Relaxed structures from a DFT study of the aqueous cleavage of the Ti-N bond of Ti(OH)3-NH2 (a cluster model of the oxidised surface of a nitride of Ti) by H2O2 (keeping its O-O bond); 3 further explicit waters

They can include metastable forms and fragments. Learned potentials proposed many of the starting structures.

The reactants' complex (13 H, 1 N, 8 O and 1 Ti atoms, singlet), relaxed in B3LYP-D4 in a continuum of water:
23
pbc="F F F"
O 0.683 1.02 -1.332
Ti 1.523 0.042 0.084
O 1.125 1.792 1.269
O 3.178 0.073 0.08
N 1.298 -1.735 -1.19
O -2.392 0.458 -0.564
O -1.782 0.282 -1.859
O 0.767 -1.009 1.496
O -1.336 2.606 0.788
O -1.713 -1.722 0.789
H 1.203 1.416 -2.047
H 0.185 2.133 1.152
H -0.836 0.593 -1.704
H 0.307 -1.943 -1.34
H 1.718 -2.573 -0.78
H -1.742 1.844 0.304
H 1.717 -1.609 -2.114
H 1.305 -1.677 1.946
H -0.778 -1.532 1.082
H -1.893 2.737 1.571
H 1.267 1.695 2.224
H -2.155 -0.389 -0.077
H -1.649 -2.504 0.221

The products' complex (13 H, 1 N, 8 O and 1 Ti atoms, singlet), relaxed in B3LYP-D4 in a continuum of water:
23
pbc="F F F"
O -1.483 1.132 -1.611
Ti -1.972 0.218 -0.006
O -3.788 0.419 0.201
O -1.163 1.314 1.214
N 1.368 1.221 -1.248
O -1.49 -1.505 0.693
O -1.416 -1.44 -0.776
O 1.276 -1.615 -1.322
O 1.553 1.025 1.622
O 1.093 -1.648 1.531
H -1.446 0.619 -2.432
H -4.434 0.05 -0.423
H -0.206 1.284 1.452
H 1.574 1.405 -0.249
H 1.969 1.786 -1.854
H 0.36 1.416 -1.433
H 0.291 -1.583 -1.227
H 1.56 -1.783 -0.403
H 1.512 0.199 -1.414
H 2.024 1.355 2.402
H 1.507 0.04 1.717
H 0.126 -1.645 1.295
H 1.187 -2.264 2.272

An intermediate (13 H, 1 N, 8 O and 1 Ti atoms, singlet), relaxed in B3LYP-D4 in a continuum of water:
23
pbc="F F F"
O -1.549 -0.62 -0.297
Ti 0.028 -0.679 -1.34
O 1.73 -0.114 -0.748
O -0.283 1.428 -1.698
N 0.485 -2.381 -0.006
O 0.033 -2.045 -2.622
O -0.248 -0.737 -3.178
O -0.162 2.788 0.568
O 1.223 0.827 1.858
O -1.088 -0.641 2.398
H -1.35 -0.633 1.443
H 1.493 0.423 1.001
H 2.08 0.694 -1.155
H 1.338 -2.867 -0.293
H 0.629 -2.068 0.958
H -1.758 -0.108 2.851
H -0.265 -3.076 0.014
H -1.096 1.657 -2.175
H 0.363 3.601 0.516
H 0.376 2.158 1.117
H 0.448 0.29 2.145
H -0.263 1.996 -0.868
H -2.164 0.106 -0.488

An intermediate (13 H, 1 N, 8 O and 1 Ti atoms, singlet), relaxed in B3LYP-D4 in a continuum of water:
23
pbc="F F F"
O 0.545 1.246 1.088
Ti 0.361 -0.188 -0.531
O 0.662 -1.965 -1.156
O -0.822 0.486 -1.486
N -0.827 -1.107 1.1
O 2.036 0.567 -1.11
O 2.919 -0.06 -0.132
O -3.113 1.369 -0.288
O 3.287 -2.376 -1.471
O -1.794 2.081 1.979
H 1.116 1.997 0.864
H -0.014 -2.427 -1.673
H 2.292 -2.36 -1.476
H -1.403 -0.454 1.637
H -0.221 -1.587 1.771
H -1.867 3.03 2.157
H -1.457 -1.817 0.718
H -3.496 2.085 -0.817
H -2.32 1.064 -0.798
H 3.224 -0.875 -0.618
H 3.551 -2.254 -2.396
H -2.355 1.914 1.177
H -0.306 1.63 1.461

An intermediate (13 H, 1 N, 8 O and 1 Ti atoms, singlet), relaxed in B3LYP-D4 in a continuum of water:
23
pbc="F F F"
O 0.493 1.78 1.465
Ti 0.888 0.955 -0.216
O 0.546 -0.263 -2.014
O 1.949 1.982 -0.963
N -1.039 1.775 -0.956
O -0.895 -0.826 0.568
O -0.14 -1.993 0.959
O 1.906 -0.529 0.512
O -0.009 -2.862 -1.655
O -1.433 0.531 2.781
H 0.744 2.702 1.619
H 0.335 -1.234 -1.921
H -0.145 -2.772 -0.684
H -1.22 2.713 -0.59
H -1.071 1.836 -1.976
H -0.692 1.107 2.438
H 0.799 -1.613 0.874
H 2.697 -0.845 0.052
H -1.185 -0.44 1.447
H -1.095 0.132 3.597
H -0.872 -3.123 -2.013
H 1.271 -0.204 -2.654
H -1.831 1.192 -0.672

The products' complex (13 H, 1 N, 8 O and 1 Ti atoms, singlet), relaxed in B3LYP-D4 in a continuum of water:
23
pbc="F F F"
O -0.153 -2.3 -0.396
Ti 1.147 -1.315 -1.314
O 0.258 0.044 -2.208
O 2.037 -0.394 0.091
N 0.334 0.8 1.924
O 1.647 -2.599 -2.604
O 2.795 -1.908 -1.99
O -1.935 1.093 -0.849
O -1.847 -0.883 1.154
O -0.753 3.092 0.593
H -0.108 -3.263 -0.285
H 0.727 0.729 -2.711
H 2.975 -0.523 0.293
H -0.497 0.179 1.912
H 0.05 1.729 1.548
H 1.063 0.377 1.294
H -1.184 0.737 -1.379
H -2.055 0.424 -0.14
H 0.695 0.896 2.878
H -2.561 -1.406 1.545
H -1.292 -1.514 0.626
H -1.211 2.442 -0.001
H -0.13 3.563 0.02

The reactants' complex (13 H, 1 N, 8 O and 1 Ti atoms, singlet), relaxed in B3LYP-D4 in a continuum of water:
23
pbc="F F F"
O 0.876 0.896 -1.231
Ti 1.169 -0.182 0.319
O 0.156 0.828 1.624
O 2.75 0.084 0.738
N 1.595 -1.924 -1.031
O -2.72 1.126 0.238
O -2.231 1.852 1.387
O 0.909 -1.971 1.7
O -1.117 -1.089 -0.041
O -1.377 2.225 -1.762
H 1.644 1.302 -1.659
H 0.661 1.276 2.318
H -1.305 1.461 1.516
H 0.772 -2.288 -1.518
H 2.013 -2.711 -0.529
H 1.06 -1.744 2.631
H 2.262 -1.648 -1.756
H -0.026 -2.234 1.648
H -0.507 1.765 -1.586
H -1.327 -1.455 -0.913
H -1.762 -0.352 0.087
H -2.296 1.613 -0.532
H -1.197 3.17 -1.647
